Simulation summary

PET-OMat-S (machine-learned potential) gives In₅NiPd₆ (Immm) a VRH shear modulus G of 24.10 GPa, a Hill Young's modulus E_H of 67.51 GPa, a polycrystalline Poisson's ratio ν (Hill average) of 0.401, a longitudinal wave speed c_L in a polycrystal of 3.777 km s⁻¹, a polycrystalline shear wave velocity of 1.537 km s⁻¹ and a θ_D from elastic constants of 200.5 K.
Measurements on SiO2 (P3221) find a shear modulus of 29.47 GPa (quartz, single crystal, effective shear modulus of the quartz crystal microbalance plate, not an isotropic average), a Young's modulus of 76 GPa (quartz, single crystal, whisker, along whisker axis), a C11 of 86.8 GPa (quartz, trigonal, single crystal, 298 K), a C12 of 7.04 GPa (α-quartz, single crystal, constant electric field), a C13 of 11.9 GPa (α quartz, single crystal) and a C33 of 107.7 GPa (quartz, single crystal, adiabatic). MACE-MPA-0 (machine-learned potential) gives α-quartz silica (P3₂21) a VRH shear modulus G of 42.38 GPa, a Hill Young's modulus E_H of 90.42 GPa, a C11 of 85.88 GPa, a C12 of 1.11 GPa, a C13 of 11.91 GPa and a C33 of 92.83 GPa.
PET-OMAD-S (machine-learned potential) predicts that WO3 (Pm-3m) has a VRH shear modulus G of 125.0 GPa, a Hill Young's modulus E_H of 318.3 GPa, a C11 of 614.2 GPa, a C12 of 43.82 GPa, a C44 of 66.56 GPa and a polycrystalline Poisson's ratio ν (Hill average) of 0.273.
PET-OMat-S (machine-learned potential) predicts that NiAsS (Pca21) has a VRH shear modulus G of 60.86 GPa, a Hill Young's modulus E_H of 153.7 GPa, a polycrystalline Poisson's ratio ν (Hill average) of 0.262, a longitudinal wave speed c_L in a polycrystal of 5.635 km s⁻¹, a polycrystalline shear wave velocity of 3.198 km s⁻¹ and a θ_D from elastic constants of 425.4 K.
PET-OMAD-S (machine-learned potential) predicts that ZrYAs (P4/nmm) has a VRH shear modulus G of 53.25 GPa, a Hill Young's modulus E_H of 133.8 GPa, a C11 of 139.7 GPa, a C12 of 83.23 GPa, a C13 of 50.82 GPa and a C33 of 175.8 GPa.
MACE-MPA-0 (machine-learned potential) predicts that Sc6As5Se (C2/m) has a VRH shear modulus G of 58.54 GPa, a Hill Young's modulus E_H of 141.2 GPa, a polycrystalline Poisson's ratio ν (Hill average) of 0.206, a longitudinal wave speed c_L in a polycrystal of 5.711 km s⁻¹, a polycrystalline shear wave velocity of 3.474 km s⁻¹ and a θ_D from elastic constants of 416.6 K.
PET-OMAD-S (machine-learned potential) gives MoW₄Nb₅ (P4/mmm) a VRH shear modulus G of 61.88 GPa, a Hill Young's modulus E_H of 169.3 GPa, a C11 of 308.6 GPa, a C12 of 165.8 GPa, a C13 of 165.9 GPa and a C33 of 310.6 GPa.
MACE-MPA-0 (machine-learned potential) gives RuCaBa₂O₆ (Fm-3m) (remark: not the ground state) a VRH shear modulus G of 53.40 GPa, a Hill Young's modulus E_H of 137.6 GPa, a C11 of 201.6 GPa, a C12 of 61.99 GPa, a C44 of 44.60 GPa and a polycrystalline Poisson's ratio ν (Hill average) of 0.289.